Simulation summary

- additional yttrium atom in the amorphous Al2O3 matrix, EF − E_VBM = Eg/2: r2SCAN+rVV10 on r2SCAN geometries (remark: not checked against measurements; a learned potential made the glass) ground-state charge state 3 e
- SiO2 (amorphous, OH surface density 4.1/nm²), etch step (*O)SiF3 + MeOH(g) → *OH + SiF3(OCH3)(g) (MeOH breaking the last Si-O back bond; once the site has reacted with 2 HF), initial d(Si-F) = 1.56, 1.57, 1.57 Å and d(Si-O) = 1.60 Å at the reacting Si, 1.60 Å bond broken, cell area 1.45 nm²: HSE06-D3(BJ)//r2SCAN+rVV10 (remark: one patch of a glass that a learned potential made; one site of one small amorphous model; the surface is metastable, as it has a lower form) theoretical initial thin-slab band gap including surface states 7.52 eV, highest occupied level of the slab relative to the vacuum level before reaction -9.15 eV, slab LUMO energy vs. vacuum before the reaction step -1.63 eV, theoretical electronic gap of the thin product slab (surface states included, no gas-phase products present) 7.15 eV, highest occupied orbital energy ε_HOMO of the slab relative to E_vac (post-step, any volatile product removed) -8.62 eV, lowest unoccupied eigenvalue of the reacted slab, referenced to the vacuum level, with no gas-phase products present -1.48 eV
- pristine (110) facet of W, ordered monolayer of the thiol C12H26S (R-SH → RS* + ½ H2, R = dodecyl), grafting density 3.54 molecules/nm², 1 per simulation cell: rev-vdW-DF2 (remark: this kind of calculation missed its lab check; such tilts were far too large) θ_tilt of the chains (vs surface normal) 50 degrees
- gaseous Mo(SiH3)Cp(CO)2: ωB97X-D3(BJ) total dipole moment 3.51 D
- clean rhodium (111) surface, reaction Hf(NMe2)4 → Hf(NMe2)3* + NMe2* (dissociative adsorption), 0.99 nm² surface cell: r2SCAN+rVV10 (remark: this method missed its lab check on barriers; a higher saddle may lie on the way; crowded by its periodic images; r2SCAN+rVV10's magnetism here may be an artefact) ΔE‡ (from the adsorbed state) 0.83 eV, ΔE‡ measured from the infinitely separated reactants -3.24 eV, reverse reaction barrier 0.09 eV, energetic span of the reaction path (largest rise from any state to a later one) 0.83 eV
- gas-phase silylation Ni(CH2CHCH2)Cp + Si2H6 → Ni(SiH3)Cp + SiH3CH2CHCH2: ωB97M-V//ωB97X-D3(BJ) (remark: not checked against measurements) transition-state enthalpy relative to the separated reactants at 298 K for the triplet pathway 87.3 kJ mol⁻¹
- an As dangling bond (backed by one Al, one Ga and one In) near the interface of Al2O3 on As-terminated In0.5Ga0.5As(001), 1.1 Å into the In0.5Ga0.5As from interface 1, the upper As-terminated (001) face of In0.5Ga0.5As against Al2O3, total charge -1, reaction: As-H + H in a bond of the channel → bare As + H2: r2SCAN (remark: one path at one site in one model; the bonds that change differ from those named; the H2 is bound to the site; the end is hardly a minimum; not checked against measurements) activation energy of the reverse reaction 0.01 eV, ΔE = E_final − E_initial 1.21 eV
- HfCl3 + SiCl4 abstraction channel of the gas-phase HfCl4 + SiCl3 reaction: r2SCAN-D4//ωB97X-D3(BJ) (remark: the same calculation in ωB97M-V missed its lab check on activation energies; the saddle lies below the separated products; strong spin-orbit coupling is left out) activation enthalpy ΔH‡ at 298 K for the doublet pathway from isolated reactants 27.6 kJ mol⁻¹
- D0a NbPt3, r²SCAN meta-GGA geometry, axes labelled b, c, a from longest to shortest: r2SCAN + spin-orbit coupling + Boltzmann transport with a constant relaxation time (remark: the same calculation in r2SCAN missed its lab check on Hall coefficients for a constant mean free path; so anisotropic that a polycrystal's value can lie far from the mean) normal Hall coefficient at 295 K (low field along a, negative for n-type conduction) 9.97 ×10⁻¹⁰ m³/C, ordinary RH at 295 K (H ∥ b, low-field limit, negative if electron-like) 7.03 ×10⁻¹⁰ m³/C, ordinary part of the weak-field Hall coefficient at 295 K for H//c (RH < 0 if electron-like) 4.45 ×10⁻¹⁰ m³/C, directional mean of the ordinary Hall coefficient for ωcτ ≪ 1 at 295 K (RH < 0 for electrons) 7.15 ×10⁻¹⁰ m³/C
- zinc blende gallium arsenide, point defect Ru_{Ga}, 1×10²⁰ cm⁻³ of defects in the +1 charge state, neglecting phonon-carrier scattering: HSE06 (partly with r2SCAN force constants) + T-matrix and Boltzmann transport (remark: the same calculation in r2SCAN missed its lab check on dopants that give free carriers; from a small supercell, whose images affect the defect strongly) κL (300 K, defect mass perturbation only) 42.0 W m⁻¹ K⁻¹
- a-InGaZnO (In:Ga:Zn = 3:1:2), O atom (bonded to 2 In and 1 Ga; to 2 In, 1 Ga and 1 Zn without the defect; 2.55 Å from the defect) at an O vacancy (charge +2; the missing O was bonded to 2 In, 1 Ga and 1 Zn; nearest metals In at 2.1 Å, In at 2.3 Å, Ga at 2.4 Å, Zn at 2.9 Å and Ga at 3.3 Å): r2SCAN (remark: not checked against measurements; a learned potential made the glass; includes a lasting rearrangement of the glass; without the cell's charged background, about 0.2 eV higher per unit of positive charge; with the core hole its sign may differ) ΔEB(O 1s, initial state) with respect to the pristine-film O average 0.35 eV, change in the atom's initial-state O 1s binding energy on introducing the defect 0.01 eV
- hydroxylated α-Al2O3(0001) slab with 15.3 bridging OH per nm² of surface, ordered monolayer of the silanetriol C6H8O3Si (O-H* + R-Si(OH)3 → O-Si(OH)2R* + H2O, R = phenyl): rev-vdW-DF2 (remark: not checked against measurements; the silanes aren't cross-linked; a small difference, which magnifies errors) reaction energy per additional molecule as coverage goes from 3.41 to 5.11 nm⁻² (negative if favourable) 1.9 eV
- dissociation of adsorbed AlH(N(CH3)3) into adsorbed AlH and adsorbed N(CH3)3 on Al/Ni-terminated NiAl(110): r2SCAN+rVV10//rev-vdW-DF2 (remark: this method puts whole depositions too far uphill) energy change of the surface reaction, each species adsorbed on its own 0.11 eV
- hydroxylated m-ZrO2(-111) with 4.5 bridging OH/nm², reaction O-H* + Ru(tmm)(CO)3 → O-Ru(CO)3(tmm·H)* (Ru(tmm)(CO)3 = tricarbonyl(trimethylenemethane)ruthenium) at a full inhibitor layer of bis(dimethylamino)dimethylsilane (bound by SiMe2(NMe2)2 + H* → SiC4H12N* + C2H7N; 2.3 per nm²), less one molecule per cell,, 1.33 nm² supercell: r2SCAN+rVV10 (remark: not checked against measurements) transition-state level, with the zero of energy at the separated reactants 0.28 eV, barrier height measured from the adsorbed state 1.29 eV, ΔE‡ shift of the TS level by the inhibitor (inhibited − uninhibited, best site on each) 0.06 eV, ΔE_rxn (separated reactants → adsorbed products) -0.29 eV
- hydrolysis of the Y–O bond in the Y2O3 cluster model YCl2(H2O)-OY(OH)2(H2O) by H2O in aqueous solution, pure-water hydrolysis, 3 explicit water molecules added: r2SCAN-D4/SMD//B3LYP-D4 (remark: this method missed its lab check; includes the metal's uptake of water; the metal may hold too few waters; forms with a further bridge, which can be much lower, were left out) Gibbs free energy of the reactant complex relative to the separated reactants at 25 °C -90.1 kJ mol⁻¹, Gibbs free energy of activation for Y–O bond cleavage at 25 °C relative to the separated reactants -55.9 kJ mol⁻¹, free energy of the product complex with respect to the isolated reactants at 25 °C -74.4 kJ mol⁻¹
- parallel bilayer of SnS2 on H-MoTe2 in AbA CaB stacking, stacking written from the bottom layer up, anion sites capitalized, lattice mismatch fully accommodated by strain: optB86b-vdW (remark: not checked against measurements; rough, as the gap is nearly or fully closed) VBM energy with the top-side vacuum level set to zero -5.334 eV, CBM energy referenced to the top-surface vacuum level -5.326 eV
- HfZrO4 (space group P-1), C on O's site, an ordered alloy, on the 2i site with 1 Hf + 2 Zr + 1 O neighbours at a mean 2.20 Å: G0W0 from r2SCAN + r2SCAN relaxation energies (remark: the host's gap may be too narrow; not converged with the cell's size; not checked against measurements) double acceptor level (2−/−) above Ev 3.48 eV
- the reaction acac* + N2H4* → Hacac* + NH2NH* on Mo(110), Hacac: acetylacetone (enol), acac: acetylacetonate: RPBE//rev-vdW-DF2 (remark: a lower minimum lies just before the saddle) transition-state energy relative to the separately adsorbed reactants 0.88 eV
- β-Si3N4(0001) (OH: 6.0 nm⁻², NH: 6.0 nm⁻²), band of the N-H stretch of hydrogen-bonded NH bonded to two Si (9 modes per cell), cell area 1.5 nm²: r2SCAN+rVV10 mean bond distance of the stretching bonds 1.021 Å, Cartesian interatomic force constant along the bond 38.4 eV/Å², H-bond length d(H···O) 2.20 Å
- gaseous TaOI, name: iodooxotantalum: ωB97X-D3(BJ) (remark: a ground state's spin is unsure) harmonic vibrational frequency of mode 1 of 3 (ascending order) 133 cm-1, harmonic vibrational frequency of mode 2 of 3 (ascending order) 224 cm-1, harmonic vibrational frequency of mode 3 of 3 (ascending order) 1033 cm-1
- a-InGaZnO4 model prepared by cooling at 3 K/ps, O atom (bonded to 2 In and 2 Zn; 3.13 Å from the defect) at an O vacancy holding one H (charge +1; as H on metal; the missing O was bonded to 2 In, 1 Ga and 1 Zn; nearest metals Ga at 1.6 Å, Zn at 2.0 Å, In at 2.2 Å, In at 2.6 Å and Zn at 3.3 Å): HSE06 on r2SCAN geometries (remark: such values missed their lab check; a learned potential made the glass) ¹⁷O quadrupolar coupling constant C_Q -1.54 MHz
- bond scission in Ta(NH2)(HF)F* to give Ta(NH2)F* and HF* on the N-terminated ε-TaN(10-11) slab: RPBE//rev-vdW-DF2 (remark: freeing the products takes more than this barrier; a reactant or product has no intact minimum; the top lies below the separated reactants or products) transition-state energy relative to the adsorbed reactant -0.06 eV
- the gas-phase dissociative ionization e⁻ + AsH2(vinyl) → AsH2⁺ + C2H3 + 2 e⁻: B2GP-PLYP-D3(BJ)//ωB97X-D3(BJ) (remark: not checked against measurements) reaction threshold energy from thermochemistry at 0 K 12.37 eV
- monoclinic (P21/c) ZrO2 with Tm on 12.5% of the cation sites and compensating vacancies on 3.12% of the O sites, stress-free, one quasi-random Zr28Tm4O62 cell: r2SCAN mean static dielectric constant at fixed strain 19.0, smallest eigenvalue of the static εr tensor at zero strain change 16.6, intermediate principal component of the static permittivity tensor (clamped) 19.4, largest principal static dielectric constant at fixed strain 21.1